DFT results

* B₂Ba₃MoO₉ (P1): DFT-r2SCAN bulk modulus 44 GPa
* Cl₈O₂P₂ (P1̄): PBE+D3 formation energy -0.99 eV per atom